{"formula": "Al₂AsSb", "sg": "R3m, No. 160", "xc": "r2SCAN", "volume [Å³/atom]": 26}
{"formula": "Ag₂HgGeS₂Te₂", "sg": "C2, No. 5", "xc": "MACE-MPA-0 (machine-learned potential)", "formation energy [eV/atom]": -0.2}
{"formula": "CuF3", "sg": "R-3c", "case": "+2.4% biaxial strain in the (10-10) plane", "xc": "PET-OMAD-S+D3(BJ) (machine-learned potential)", "remark": "without LO-TO splitting", "highest zone-center phonon [cm-1]": 557}
{"formula": "Pb₃Ga₂O₆", "sg": "I4/mmm, No. 139", "xc": "PBEsol", "lowest optical phonon at the zone centre (negative if imaginary) [cm⁻¹]": -69.19, "mean electronic relative permittivity": 7.387, "long-wavelength refractive index (mean over directions)": 2.718}
{"formula": "TiTaNb2N4", "sg": "P4mm", "xc": "LDA", "density of states within about 0.2 eV of the Fermi level [states/eV per atom]": 0.440}
{"formula": "TiAl3", "sg": "P63/mmc", "xc": "PET-OMAD-S (machine-learned potential)", "remark": "without LO-TO splitting", "highest zone-center phonon [cm-1]": 361}
{"formula": "Cd₂ScGe", "sg": "P4/mmm, No. 123", "case": "with the lattice vectors of Mg₂ScGe", "xc": "LDA", "remark": "doubtful", "mean Fermi velocity [10⁵ m/s]": 7.569}
{"formula": "Sn₂Pb₃Se₂Te₃", "sg": "R3m, No. 160", "case": "uniaxially strained by -2.4% along [11̄00]", "xc": "MACE-MPA-0 (machine-learned potential)", "volume [Å³/atom]": 32}
{"formula": "Mg₂CdSc₆Hg₃", "sg": "Cmmm, No. 65", "xc": "PBEsol", "remark": "without LO-TO splitting", "highest zone-center phonon [cm-1]": 281}
{"formula": "HfPdSi", "sg": "C2/m", "xc": "PET-OMAD-S (machine-learned potential)", "bulk modulus [GPa]": 168}
{"formula": "geikielite (MgTiO₃)", "sg": "R3̄, No. 148", "case": "uniaxially strained by -1.2% along [11̄00]", "xc": "r2SCAN", "static dielectric constant": 18, "measured": "unstrained MgTiO3 (R-3): static permittivity = 17"}
{"formula": "Pb2MgS3", "sg": "P-3m1", "xc": "r2SCAN", "remark": "without LO-TO splitting", "highest zone-center phonon [cm-1]": 285}